HSE06 hybrid DFT predicts that Ba2BiAsO6 (Fm-3m) has a calculated minimum direct band gap of 3.959 eV and a harmonic average of the effective mass of holes over crystal directions of 0.620 m₀.
In experiments on unstrained ZnSnO3 (R3c), the band gap is 3.4 eV. GLLB-SC predicts that LN-type zinc metastannate (+1.2% uniaxial strain along [1-100]) has a calculated minimum direct band gap of 3.185 eV.